First-principles data

crystal  system  theory  remark  ¹³⁹La isotropic hyperfine coupling constant [MHz]  anisotropic HF constant b of ¹³⁹La (defined by A∥ = a + 2b) [MHz]
hexagonal La2O3  lanthanum–oxygen divacancy, charge -2, spin 1/2, on the O site with 4 La at a mean 2.39 Å, about Cs symmetry, nucleus: La with 7 O at 2.36 to 2.75 Å, 5.51 Å from the atom with the most spin  DD-PBE0 on HSE06 geometries  the isotropic part lacks core polarization  11.5  0.39